Calculated properties

A-type La2O3, Sr_{La}–V_{O} pair, charge 0, spin 1/2, on the O site with 6 La at a mean 2.73 Å, about Cs symmetry, nucleus: Sr with 6 O at 2.38 to 2.87 Å, part of the defect, 5.65 Å from the atom with the most spin by PBEsol on HSE06 geometries (remark: the isotropic part lacks core polarization) => a_iso(⁸⁷Sr) -23.7 MHz, dipolar hyperfine coupling constant T of ⁸⁷Sr (A∥ = a_iso + 2T) -2.86 MHz
the gas-phase ion-pair formation e⁻ + MnCp(CO)2(NCMe) → Mn(CO)2(NCMe)⁺ (rearranged) + Cp⁻ + e⁻, NCMe: acetonitrile by ωB97M-V//ωB97X-D3(BJ) (remark: not checked against measurements) => E_th (thermochemical, 0 K) 7.24 eV
hydroxylated α-Al2O3(0001) termination with 15.3 μ-OH/nm², Cl atom (in Cl2OV; bonded to V; accepting an H bond from O; Cl-V 2.29 Å) of the adsorbed product of the step O-H* + VOCl3 → O-VOCl2* + HCl, coverage 0.73 per nm² by r2SCAN ΔSCF on r2SCAN+rVV10 geometries (remark: its lab check passed, but had no case like this; the product may have lower forms) => BE(Cl 2p3/2) relative to E_vac of the surface prior to adsorption (single-line experimental calibration) 202.14 eV
amorphous 3:2:1 indium-gallium-zinc oxide, In atom (with a share of the trapped electrons; neighbours O at 2.13, 2.19, 2.21, 2.28 and 2.41 Å; nearest metal Ga at 2.63 Å; 1.92 Å from the defect) at an O vacancy (charge 0; the missing O was bonded to 1 In and 2 Ga; nearest metals Ga at 1.5 Å, In at 1.9 Å, Ga at 2.2 Å, Ga at 3.4 Å and Ga at 3.5 Å) by HSE06 on r2SCAN geometries (remark: such values missed their lab check, which had only other elements; a learned potential made the glass) => C_Q(¹¹⁵In) -249 MHz, asymmetry parameter η of the electric field gradient tensor 0.57
single-layer MoS2 with one upper-sublayer S vacancy per 16 upper-sublayer S atoms, etch step CF3I(g) → I and CF3, at the surface (CF3I breaking its C-I bond), 1.40 nm² cell by rev-vdW-DF2//r2SCAN+rVV10 (remark: not checked against measurements) => adsorption energy of the pre-reaction complex (negative if exothermic) -0.36 eV, reaction energy from separated reactants to product -0.22 eV
oxidation of the Si–H bond of SiH3-H in aqueous H2O2/HCl solution, 3 further explicit waters, etchant at 1 mol/L, its parts already together, one-step oxidation by ωB97M-V/SMD//B3LYP-D4 (remark: this method missed its lab check; the change with temperature is unreliable) => overall free-energy barrier ΔG‡ (80 °C, largest climb from the reactants or any earlier minimum) 155.8 kJ/mol, log10 of the Eyring rate constant per bond (s⁻¹) at 80 °C and 1 M preassociated etchant -10.2
Si on Hf's site near the interface of monoclinic HfO2(001) on amorphous SiO2, 5.8 Å into the monoclinic HfO2 from interface 1, at a site bonded to 7 O by TASK (remark: one site in one model; shallow levels aren't counted; includes a wider rearrangement of the stack) => preferred charge state with E_F at the top of the valence band of monoclinic HfO2 2 e, lowest-formation-energy charge state for E_F at the conduction band edge of m-HfO2 -2 e
Ce-doped o-ZrO2 (Pca2₁) at 12.5% of the cation sites, with the dopants layered in successive adjacent cation planes perpendicular to a, stress-free, Zr28Ce4O64 cell, single domain, axis 1 the long one and 3 along the polarization as counted from fluorite by HSE06 (remark: not checked against measurements) => piezo coefficient d33 -2.5 pm/V, piezo coefficient d31 -4.1 pm/V, piezo coefficient d32 -2.9 pm/V, piezo coefficient d15 -3.8 pm/V, piezo coefficient d24 7.6 pm/V, d33,f piezo coefficient of a clamped thin film (c-axis direction) -4.53 pm/V
hexagonal Ru (space group P63/mmc), cleavage through a sheet of V on Ru sites in the (0001) plane, 3.95 V per nm² or 1 per 4 primitive cells of the plane, neutral cell, cut between atomic planes 2.13 Å apart by r2SCAN+rVV10 on r2SCAN geometries (remark: the same calculation in r2SCAN missed its lab check; r2SCAN probably overstates the clean faces' magnetism) => change in relaxed cleavage energy per vanadium atom (energy of segregation from the crystal to the cleaved surface, negative means embrittlement) 0.05 eV, relative shift of the relaxed separation work from the pure-crystal value 0.5 %
V_N–H complex near the Al2SiO5/GaN(0001) interface, 0.8 Å into the GaN from interface 2, the N face, (000-1), of GaN against Al2SiO5 by r2SCAN (remark: one site in one model; includes a wider rearrangement of the stack; its depth differs with its charge; not checked against measurements) => binding energy E_b referenced to an isolated H atom, positive for a bound state, with the defect charge unchanged at 0 3.21 eV, binding energy with respect to free atomic hydrogen for a Fermi level at the GaN conduction-band edge (positive means favourable) 2.77 eV
Si, Zn_{Si}–Co_{i} pair, in its lowest form at each charge by DD-r2SCAN (remark: the spin is unsure) => relaxation volume ΔV_rel of the +1 charge state, Fermi energy at the valence band edge 4.6 Å3, relaxation volume for q = +1, E_F at the CBM 1.8 Å3, dΔE_f/dε for (001) in-plane biaxial strain (positive in tension), q = +1, ε_F = 0 at the VBM -36 meV/%, rate of change of the formation energy with uniaxial-stress tensile strain along [110], q = +1, Fermi energy at the valence band edge, lowest value over orientations -52 meV/%, strain coefficient of the formation energy (tension positive) for uniaxial loading along [110] with free lateral relaxation, most positive over orientations, charge +1, Fermi level at E_V 19 meV/%
β-Si3N4(0001) with respective NH2 and NH surface densities of 6.0 and 6.0 nm⁻², reaction Ta-N-H* + TiCl4 → Ta-N-TiCl3* + HCl (next cycle's ligand exchange; following N-H* + TaCl5 → N-TaCl4* + HCl and then N-TaCl4* + NH3 → N-TaCl3(NH2)* + HCl and then N-TaCl3(NH2)* + NH3 → N-TaCl2(NH2)2* + HCl and then N-TaCl2(NH2)2* + NH3 → N-TaCl(NH2)3* + HCl and then N-TaCl(NH2)3* + NH3 → N-Ta(NH2)4* + HCl; the grafted Ta is bonded to one NH of the surface), 1.50 nm² cell by r2SCAN+rVV10 (remark: the saddle covers only a later part of the step; charges from the smooth valence density) => Bader atomic charge on the reacting H centre at the saddle point 0.42 e, Bader atomic charge on the reacting Ti centre at the saddle point 2.08 e, Bader atomic charge on the reacting Cl centre at the saddle point -0.58 e